With DFT-LDA, we obtain for the (0001) surface plane of lutetium oxide fluoride (LuOF) (R-3m) (film thickness 18.6 Å) an electron affinity of 2.25 eV. With HSEsol, we obtain for the (11-20) surface of wurtzite BP (P63mc) (9.5 Å film) an electron affinity of 4.07 eV. Calculations on the (11-20) surface plane of titanium(IV) oxide (TiO2) (P6_222) (film thickness 6.7 Å) with DFT (PBEsol) yield an electron affinity of 4.12 eV. Experimentally, TiO2 (phase not stated) has an electron affinity of 4.1 eV (from conduction band minimum versus vacuum). With PW91, we obtain for the (001) surface of NaLuO2 (I41/amd) (5.0 Å film) an electron affinity of 1.81 eV. With HSE06 hybrid DFT, we obtain for a N2ScY(110) slab (P4/mmm) (film thickness 4.7 Å) an electron affinity of 1.93 eV. With r2SCAN meta-GGA, we obtain for an AsGaInP(11-20) slab (R3m) (film thickness 8.1 Å) an electron affinity of 3.87 eV. Calculations on the (100) surface of Ag2GeS3 (Cmc21) (11.7 Å film) with DFT (PBEsol) yield an electron affinity of 4.53 eV. Calculations on an atomically thin sheet of BiInSe3 (R3m) (layer count 2) with PBE+D3(BJ) (remark: doubtful) yield an electron affinity of 5.15 eV. Calculations on a M'-yttrium orthotantalate(010) slab (P2/c) (film thickness 5.4 Å) with DFT (PBEsol) yield an electron affinity of 3.05 eV. With PBE0@PBE, we obtain for the (010) surface of GaAl2P3 (Imm2) (11.7 Å film) an electron affinity of 3.73 eV. Calculations on the (11-20) surface of SnSi3 (P3m1) (4.0 Å film, hydrogen-capped) with DFT (PBEsol) yield an electron affinity of 2.82 eV. Calculations on an atomically thin sheet of AsBrSn2 (Pmn2_1) (layer count 2) with rev-vdW-DF2 yield an electron affinity of 4.86 eV. With r2SCAN meta-GGA, we obtain for a sheet of TiSnPtSe6 (Cm) (3 layers) an electron affinity of 4.97 eV. With HSE06@PBE, we obtain for a h-magnesium monoxide(11-20) slab (film thickness 8.8 Å) an electron affinity of 2.04 eV. In the lab, MgO (Fm-3m) shows an electron affinity of 1 eV. Calculations on a Co2HfSb2Ti(11-20) slab (R3m) (film thickness 6.3 Å) with HSE06 hybrid DFT yield an electron affinity of 3.78 eV. With HSE06@PBE, we obtain for an atomically thin sheet of tin(II) selenide (SnSe) an electron affinity of 3.18 eV.